Task: estimate the PW6B95-D3(BJ)//ωB97X-D3(BJ) result for gaseous IrO(hfac)(CO)2 (hfac: hexafluoroacetylacetonate).
Answer: energy of the triplet relative to the singlet 42.2 kJ/mol

Q: What does PW6B95-D3(BJ)//ωB97X-D3(BJ) give for gaseous Mo(CH3CH(CH3)O)(N(CH3)2)3?
A: The energy of the triplet relative to the singlet is 36.0 kJ/mol.

Task: estimate the PW6B95-D3(BJ)//ωB97X-D3(BJ) result for gaseous Ni(SiClF2)(tmeda)Cl (tmeda: tetramethylethylenediamine).
Answer: energy of the triplet relative to the singlet 6.4 kJ/mol

Task: estimate the PBE0-D3(BJ)//ωB97X-D3(BJ) result for gaseous Ru(OOH)Cl3.
Answer: energy of the triplet relative to the singlet 11.4 kJ/mol